Task: estimate the HSE result for ordered Ga₀.₅Al₀.₅P₀.₂₅As₀.₇₅ in P3m1 (+2% uniaxial strain along [0001]).
Answer: mean transverse strain -0.331 %